Simulation summary

Calculations on hexagonal CuMg₅(101̄0) surface (P6̄2m) (9.2 Å thick layer) with TM yield a density of states N(E) averaged over approximately E_F ± 0.2 eV of 0.436 states/eV per atom. With DFT-r2SCAN, we obtain for a neutral Hf vacancy in HfZrN2 (Pmmn) (32-atom cell, from the pure elements) (remark: doubtful) a formation energy E_f of 4.06 eV.